Calculated properties

Within DFT-LDA, Zn2Ga2Sn2Sb5As [C2] is found to have a cell volume per atom of 28.4 Å3/atom. Within DFT-LDA, Na4OBrI [I4mm] (remark: doubtful: it includes the strain energy of another functional's geometry) is found to have an enthalpy of formation of -1.57 eV/atom. Ba<sub>2</sub>BN<sub>2</sub>I [No. 166] was studied in r2SCAN meta-GGA (remark: doubtful), where its hole effective mass m<sub>h</sub>* harmonically averaged over directions equals 2.320 m_e. Ba<sub>2</sub>ZrNbO<sub>6</sub> [No. 225] (at 4 GPa) was studied in TM, where its DOS within ~0.2 eV of E<sub>F</sub> equals 0.212 states/eV per atom.